Computed values

- GaIn3O6 (Cm, no. 8): DFT-PBEsol V/N 12.7 Å^3/atom
- Sc2O2S (I4/mmm, no. 139): DFT (r2SCAN) directionally averaged hole effective mass (harmonic mean) 0.642 m₀
- WMoS2Se2 (P-6m2, no. 187), biaxially strained by -4.5% in the (0001) plane, cell otherwise fixed: PBE+D3(BJ) nearest-neighbor distance averaged over all atoms 2.441 Å, min. Se–1NN distance 2.492 Å, distance from selenium to the furthest atom in its first coordination sphere 2.492 Å
- Na5Cr2Ni4O12 (P-1): DFT (r2SCAN) net spin moment 0.39 Bohr magnetons per atom
- NiAl (R-3m, no. 166), +1.6% [1-100] uniaxial strain: DFT-PBEsol density of states within about 0.2 eV of the Fermi energy 0.391 states/eV per atom, mean magnitude of the group velocity on the Fermi surface 6.458 10⁵ m/s, elastic strain energy 1.309 meV atom⁻¹, uniaxial stress (+ tensile, − compressive) 2.427 GPa
- LuRu2Si2 (I4/mmm, no. 139): DFT-PBEsol (remark: without LO-TO splitting) highest optical phonon frequency at Γ 432 cm^-1
- Mn2NF (R-3m), on the lattice of Fe2NF: DFT-PBEsol density of states within about 0.2 eV of the Fermi energy 0.955 states/eV per atom, mean magnitude of the group velocity on the Fermi surface 2.058 10⁵ m/s, DOS spin polarization near EF 2.83 %, largest local spin magnetic moment μ_spin 1.865 Bohr magnetons
- Pb3PSb (Pmm2, no. 25): PET-OMAD-S (machine-learned potential) lowest optical phonon frequency at Γ (imaginary shown as negative) 30.10 cm^-1
- CrHf4NbN6 (P-3m1): PET-OMat-S (machine-learned potential) Hill-averaged shear modulus GH 131.3 GPa, Young's modulus E in the Hill approximation 335.8 GPa, elastic constant C11 428.1 GPa, elastic constant C12 152.8 GPa, elastic constant C13 192.4 GPa, elastic constant C33 351.6 GPa
- ScBi2GaO6 (R-3, no. 148), -2% (0001) biaxial strain: DFT-PBEsol electron effective mass m* 0.43 m₀
- Pb3SnSTe3 (P4/mmm), +1% biaxial strain in the (001) plane: SevenNet-l3i5 (machine-learned potential) V/N 33.4 Å^3/atom
- Hf4Zr3Sn (Pmm2): DFT-PBEsol calculated Eg 0.00 eV
- In6P5As (Pmm2): DFT-PBE theoretical density 4.719 g cm⁻³, nearest-neighbor distance averaged over all atoms 2.587 Å, a-axis lattice constant 4.242 Å, b-axis length 12.73 Å, lattice parameter c 5.987 Å, average distance from the In site to its 4 nearest neighbors 2.597 Å
- LiCoO2 (P4/mmm, no. 123): DFT-PBEsol net spin moment 0.54 Bohr magnetons per atom
- PbGeBr6 (P312, no. 149), keeping the PbSnBr6 lattice: MS2 calculated Eg 1.41 eV
- Cd4S2SeTe (Pmmm, no. 47): DFT (r2SCAN) ΔHf -0.56 eV per atom
- Hf5NbN6 (P-3m1, no. 164), -0.5% (0001) biaxial strain: DFT (r2SCAN) a-axis lattice constant 3.165 Å, lattice parameter c 15.63 Å, theoretical density 13.09 g cm⁻³, nearest-neighbor distance averaged over all atoms 2.233 Å, min. N–1NN distance 2.197 Å, distance from nitrogen to the furthest atom in its first coordination sphere 2.261 Å
- In2PAs (P-4m2, no. 115), applied [110]–[001] shear of +2.4%: PET-OMAD-S (machine-learned potential) (remark: without LO-TO splitting) highest optical phonon frequency at Γ 299 cm^-1
- W3GeSi5 (Fmm2, no. 42), +3% (001) biaxial strain: DFT-PBEsol calculated Eg 0.00 eV
- B2 NbRu: DFT-PBE density of states within about 0.2 eV of the Fermi energy 1.635 states/eV per atom, mean magnitude of the group velocity on the Fermi surface 3.256 10⁵ m/s
- CsVI3 (P6_3/mmc, no. 194), ferromagnetic order: DFT (r2SCAN) a-axis lattice constant 8.216 Å, lattice parameter c 6.943 Å, theoretical density 4.619 g cm⁻³, nearest-neighbor distance averaged over all atoms 3.116 Å [observed: CsVI3 (CsNiCl3 type, P63/mmc): a = 8.1, c = 6.77 Å]
- L12 Pt3Sn, at 6 GPa: DFT-PBE density of states within about 0.2 eV of the Fermi energy 0.294 states/eV per atom, mean magnitude of the group velocity on the Fermi surface 3.086 10⁵ m/s, direction-averaged ωp 2.324 eV, direction-averaged ρλ 30.99 10⁻¹⁶ Ω m²
- SnSiO4 (Imm2, no. 44), at 7.5 GPa: DFT-PBE electron effective mass m* 0.56 m₀
- TlI, sheet, +1.5% biaxial strain in its plane: PBE0@PBE calculated minimum direct energy gap 4.216 eV
- La2CoIn5Ga5 (I-4m2, no. 119), -0.5% (100) biaxial strain: PET-OMat-S (machine-learned potential) V/N 23.7 Å^3/atom
- CdNiCl4 (C2/m): r²SCAN+rVV10 calculated Eg 2.48 eV
- FePtMn2 (F-43m, no. 216): SevenNet-0 (machine-learned potential) ΔHf -0.09 eV per atom
- YSi2TaO8 (I-4m2, no. 119): DFT-PBE calculated minimum direct energy gap 3.670 eV
- MgTaReZn (F-43m): MACE-MPA-0 (machine-learned potential) lowest optical phonon frequency at Γ (imaginary shown as negative) 130.2 cm^-1
- NbSnTe4, 2D slab: DFT (r2SCAN) density of states within about 0.2 eV of the Fermi energy 0.277 states/eV per atom
- Ba2ZrTiO6 (Pmm2), -0.75% biaxial strain in the (001) plane: DFT-PBEsol (remark: doubtful: it includes the strain energy of another functional's geometry) elastic strain energy -3.169 meV atom⁻¹
- ScAlO3 (R3c, no. 161): GW (G0W0@PBE) calculated Eg 7.24 eV